Computed values

Formula & Symmetry & Theory & Result \\
\hline
Ag₄Au₂Ga & Cmmm, orthorhombic & r2SCAN meta-GGA & lightness (L*) 87; color coordinate a* 0.00; yellowness (b*) 1; chroma in the CIE L*a*b* colour space 1 \\
BaZr₄N₆ & Cmcm, orthorhombic & r2SCAN meta-GGA & Vzz(Ba) -13.1 ×10²¹ V/m²; asymmetry parameter η of the Ba EFG tensor 0.42; magnitude of the Ba quadrupole coupling constant 74.6 MHz; highest Ba NQR frequency 38.4 MHz \\